Calculated properties

## a-Al2O3 with an areal fluorine density of 7.2×10¹⁴ cm⁻², ligand transfer F* + Zn(CH3)2 → CH3* + ZnF(CH3), which hands CH3 to a top Al atom (originally bonded to 2 O and 2 F), 1.11 nm² supercell
RPBE//r2SCAN+rVV10 results
remark: not checked against measurements; one patch of a glass that a learned potential made; the surface is metastable, as it has a lower form
reactant adsorption energy before reaction (negative means binding): 0.23 eV
energy of reaction between the separated reactants and the separated products: 0.71 eV
ΔE from separated reactants to adsorbed products, prior to desorption: -0.06 eV
reaction energy of the product desorption step: 0.77 eV

## hydroxylated monoclinic HfO2(-111), with 2.3 terminal OH and 2.3 bridging OH per nm², reaction O-H* + GaMe3 → O-GaMe2* + CH4 (first ligand exchange), cell area 1.31 nm²
HSE06-D3(BJ)//r2SCAN+rVV10 results
remark: not checked against measurements; includes a rearrangement of the surface; other bonds change too
E_ads before reaction (negative = bound): -1.35 eV

## (0001)-oriented beta-Si3N4 with surface concentrations of 6.0 NH2/nm2 and 6.0 NH/nm2, reaction N-H* + SiHMe3 → N-SiMe3* + H2 (first ligand exchange), cell area 1.50 nm²
HSE06-D3(BJ)//r2SCAN+rVV10 with a ωB97M-V cluster correction results
remark: not checked against measurements
E_ads before reaction (negative = bound): -0.40 eV
net energy change from isolated reactants to isolated products: -0.84 eV
reaction energy ΔEr before product desorption, referenced to the separated reactants: -0.88 eV
energy cost of releasing the product molecule from the surface into the gas phase: 0.04 eV

## LiF(100) facet, ligand transfer F* + WCl6 → Cl* + WFCl5, which hands Cl to a top Li atom (originally bonded to 5 F), 1.18 nm² supercell
RPBE//r2SCAN+rVV10 results
remark: not checked against measurements
reactant adsorption energy before reaction (negative means binding): 0.27 eV
energy of reaction between the separated reactants and the separated products: 0.20 eV
ΔE from separated reactants to adsorbed products, prior to desorption: 0.45 eV
reaction energy of the product desorption step: -0.26 eV

## (111) surface of silicon with every outermost atom terminated by a single bromine atom, etch step (*Si)3SiBr + H2O(g) → (*Si)2SiBr(OH) + *SiH (H2O breaking the Si-Si back bond), cell area 1.15 nm²
r2SCAN+rVV10 results
remark: not checked against measurements
E_ads of the reactant (negative if bound): -0.17 eV

## hydroxylated α-cristobalite SiO2(101) (single silanols, 4.9 OH/nm²), reaction O-GeMe3* + H → O-GeMe2* + CH4 (ligand's removal by a hydrogen atom; following O-H* + GeMe4 → O-GeMe3* + CH4; the grafted Ge is bonded to one O of the surface), cell area 1.63 nm²
HSE06-D3(BJ)//r2SCAN+rVV10 with a ωB97M-V cluster correction results
remark: not checked against measurements
E_ads before reaction (negative = bound): 0.02 eV
net energy change from isolated reactants to isolated products: -1.11 eV
reaction energy ΔEr before product desorption, referenced to the separated reactants: -1.29 eV
energy cost of releasing the product molecule from the surface into the gas phase: 0.18 eV

## 4H-SiC(11-20):H surface, reaction AlCH3(g) + H* → AlH(CH3)* (insertion in a surface bond) at a surface Si atom, cell area 1.07 nm²
HSE06-D3(BJ)//r2SCAN+rVV10 with a ωB97M-V cluster correction results
remark: not checked against measurements
E_ads before reaction (negative = bound): -0.55 eV
relative energy of the product (non-interacting reactants taken as zero): -1.09 eV

## (100) surface of Si0.5Ge0.5 in the 2×1 reconstruction with one F at each end of every dimer, etch step F2(g) → F (on a further Si) + F (on the site's own Si), with the surface's Ge-Si and Si-Ge parted (the first reaction of F2 near the Si-Si back bond of (*Ge)(*Si)SiF2; once the site has reacted with 1 F2), at a site with one Si that starts bonded to F at 1.59, F at 1.59, Si at 2.34 and Ge at 2.38 Å, 1.22 nm² cell
rev-vdW-DF2//r2SCAN+rVV10 results
remark: not checked against measurements; one random arrangement of the alloy
E_ads of the reactant (negative if bound): -0.13 eV
E_rxn (product minus isolated reactants): -6.93 eV

## hydroxylated monoclinic ZrO2(-111) surface bearing 4.5 bridging OH per nm², reaction O-H* + HfCp(NMe2)3 → O-Hf(C5H5)(NMe2)2* + HNMe2 (first ligand exchange), cell area 1.33 nm²
HSE06-D3(BJ)//r2SCAN+rVV10 results
remark: not checked against measurements; includes a rearrangement of the surface
E_ads before reaction (negative = bound): -1.72 eV

## clean anatase TiO2 (101) surface, reaction Si2Cl6 → SiCl3* + SiCl3* (dissociative adsorption; SiCl3 = trichlorosilyl), cell area 1.16 nm²
RPBE//r2SCAN+rVV10 results
remark: not checked against measurements
E_ads before reaction (negative = bound): 1.16 eV
relative energy of the product (non-interacting reactants taken as zero): 1.35 eV
reaction energy from infinitely separated reactants to the product, best site found: 1.21 eV

## clean AlN(000-1)-2×2 with Al adatoms, reaction Zn(C2H5)2(g) → ZnC2H5* + C2H5* (dissociative adsorption; ZnC2H5 goes to the N rest atom and C2H5 to the Al adatom) at an adatom and the nearest rest atom (bare Al and bare N), 1.00 nm² cell
ωB97M-V//r2SCAN+rVV10 results
remark: not checked against measurements
reactant adsorption energy (negative if bound): -2.52 eV
energy change on going from the separated reactants to the product: -3.70 eV

## hydroxylated β-Ga2O3(010) with 5.8 terminal and 5.8 bridging OH/nm², reaction O-GaCl2* + H2O → O-GaCl(OH)* + HCl (co-reactant's ligand exchange; following O-H* + GaCl3 → O-GaCl2* + HCl; the grafted Ga is bonded to one O and two OH of the surface), 1.37 nm² supercell
ωB97M-V//r2SCAN+rVV10 results
remark: not checked against measurements
reactant adsorption energy (negative if bound): -0.93 eV
E(separated products) − E(separated reactants): 0.20 eV
energy of the adsorbed products relative to the separated reactants, before desorption: -0.15 eV
E_des (product): 0.35 eV

## bare Ge(100) surface with buckled (asymmetric) dimers ordered p(2×2), reaction SiH2(NEt2)2 → SiH2(NEt2)* + NEt2* (dissociative adsorption), 1.28 nm² supercell
RPBE//r2SCAN+rVV10 results
remark: not checked against measurements
reactant adsorption energy (negative if bound): 0.56 eV
energy change on going from the separated reactants to the product: 0.64 eV
best-site reaction energy, separated reactants to product (best of the sites found): 0.46 eV

## α-AlF3(01-12) with one added AlF3 unit, ligand transfer F* + TiCl4 → Cl* + TiFCl3, which hands Cl to the added Al atom (originally bonded to 5 F; already with 1 Cl in place of as many F), 1.92 nm² cell
HSE06-D3(BJ)//r2SCAN+rVV10 results
remark: not checked against measurements
reactant adsorption energy before reaction (negative means binding): -1.55 eV
energy of reaction between the separated reactants and the separated products: 0.30 eV
ΔE from separated reactants to adsorbed products, prior to desorption: -1.49 eV
reaction energy of the product desorption step: 1.79 eV

## bare GaN(10-10) surface, reaction H2 → H* + H* (dissociative adsorption), 0.99 nm² supercell
HSE06-D3(BJ)//r2SCAN+rVV10 results
remark: not checked against measurements
reactant adsorption energy (negative if bound): -0.20 eV
energy change on going from the separated reactants to the product: -1.52 eV
best-site reaction energy, separated reactants to product (best of the sites found): -2.01 eV

## F-terminated bixbyite In2O3(111) (3.4 F nm⁻²), ligand transfer F* + SnCl4 → Cl* + SnFCl3, which hands Cl to a top In atom (originally bonded to 3 O and 3 F), 1.78 nm² supercell
ωB97M-V//r2SCAN+rVV10 results
remark: not checked against measurements; the reagent may bind far more strongly at the surface's O
reactant adsorption energy before reaction (negative means binding): -1.96 eV

## amorphous AlOF, ligand transfer F* + AlCl3 → Cl* + AlFCl2, which hands Cl to a top Al atom (originally bonded to 4 F and 2 O), 1.39 nm² supercell
r2SCAN+rVV10 results
remark: not checked against measurements; one site of one small amorphous model; the starting site has a lower form
reactant adsorption energy before reaction (negative means binding): -1.82 eV
energy of reaction between the separated reactants and the separated products: 0.10 eV
ΔE from separated reactants to adsorbed products, prior to desorption: -1.68 eV
reaction energy of the product desorption step: 1.79 eV

## fluorine-passivated wurtzite ZnO(10-10) with 11.9 fluorine atoms per nm², ligand transfer F* + ZrCl4 → Cl* + ZrFCl3, which hands Cl to a top Zn atom (originally bonded to 4 F and 1 O), 1.34 nm² supercell
ωB97M-V//r2SCAN+rVV10 results
remark: not checked against measurements; other bonds change too; the surface is metastable, as it has a lower form
reactant adsorption energy before reaction (negative means binding): -2.36 eV

## bare TiN(100) surface, reaction GaMe3 → GaMe2* + Me* (dissociative adsorption), 1.16 nm² supercell
RPBE//r2SCAN+rVV10 results
remark: not checked against measurements; its electronic state is in doubt
reactant adsorption energy (negative if bound): 0.11 eV
energy change on going from the separated reactants to the product: 0.76 eV

## otherwise H-passivated Ge(001)-2×1 surface, reaction SiH2Cl2(g) → SiH2Cl* + Cl* (dissociative adsorption; SiH2Cl goes to the Ge atom and Cl to the B atom) at the two atoms of one dimer (bare Ge and bare B), 2.56 nm² supercell
RPBE//r2SCAN+rVV10 results
remark: not checked against measurements
reactant adsorption energy (negative if bound): 0.36 eV

## bare GaAs(110) surface, reaction AlMe3 → AlMe2* + Me* (dissociative adsorption), 1.35 nm² supercell
ωB97M-V//r2SCAN+rVV10 results
remark: not checked against measurements
reactant adsorption energy (negative if bound): -1.22 eV
energy change on going from the separated reactants to the product: -1.41 eV
best-site reaction energy, separated reactants to product (best of the sites found): -1.41 eV